Calculated properties

HSE03 gives the (100) surface of Hg3STe2 (Cmc21) (20.0 Å film) a calculated bandgap energy of 0.64 eV. MS-B86bl gives a neutral vacant tellurium site (next to 1 Pt and 2 V) in a sheet of PtV2Te6 (27-atom simulation cell) (remark: doubtful) a total spin magnetic moment of the cell of 9.595 μB. PBEsol gives the (110) surface of TaCuZn2 (P4/mmm) (3.9 Å film) a density of states within about 0.2 eV of the Fermi energy of 0.590 states/eV per atom. HISS gives Sr2ZnGa4Al3 (P-4m2) a density of states within about 0.4 eV of the Fermi energy of 0.185 states/eV per atom. PBEsol predicts that the (110) surface of CaMgLa2 (P4mm) (7.8 Å film) has an electron work function of 2.96 eV. PBEsol predicts that the (10-10) surface of ScRhAs (P-62m) (17.0 Å film) has a γ_surf of 1.79 J/m^2. LDA predicts that the (11-20) surface of LaAl2Ge2 (P-3m1) (6.4 Å film) (remark: doubtful: it includes the strain energy of another functional's geometry) has a γ_surf of 1.06 J/m^2. HSE06 gives Ba4Sn2Bi5 (P-1) a density of states within about 0.4 eV of the Fermi energy of 0.395 states/eV per atom. vdW-DF-C09 predicts that Ca2PtO4 (Pbam) (remark: doubtful) has a hole effective mass (harmonic mean over directions) of 2.069 m0. MACE-MPA-0 (machine-learned potential) predicts that a chlorine substitutional on oxygen in La3GaO (Pm-3m) (site fraction 1/8) has a substitution energy of 4.58 eV. r²SCAN+D3(BJ)-ATM predicts that TiV2N (100) (P4/nmm) (t_film = 6.0 Å) has a density of states within about 0.2 eV of the Fermi energy of 1.006 states/eV per atom. optB88-vdW predicts that Al2O3 (100) (Cmc21) (t_film = 9.7 Å) has an EA of 6.31 eV. In experiments on Al2O3 (phase not stated), the electron affinity is 1.35 eV. HSE06 predicts that a (0001)-oriented slab of Fe2Co2Ge (thickness ≈ 12 Å, indices referred to the ordered cell, Ni substituted for the outermost Fe) has a calculated bandgap energy of 0.00 eV. WC gives a neutral vacant tin site (4-fold site) in MgZnSnO4 (Cm) (28-atom simulation cell) a calculated widest gap in the density of states around E_F of 0.866 eV and a calculated energy gap between occupied and unoccupied states of 0.000 eV. HSE06 gives a tin substitutional on germanium (site 2 of 3) in BaSrGe3 (C2/c) (site fraction 1/18) a density of states within about 0.4 eV of the Fermi energy of 0.382 states/eV per atom. PBEsol gives Ru4Ni3PtAl8 (I4/mmm) a density of states within about 0.4 eV of the Fermi energy of 0.257 states/eV per atom and an energy relative to the composition-weighted average of RuPtAl2 and RuNiAl2 in their P4/mmm forms of -1.665 meV per atom.